r2SCAN meta-GGA predicts that Hf5Sn3 (space group P63/mcm) has an energy of formation of -0.43 eV/atom.